Calculated properties

Hf2MoSe4Te2 (space group No. 187) by hybrid DFT (HSE06) (remark: doubtful: it includes the strain energy of another functional's geometry) => formation energy -1.00 eV per atom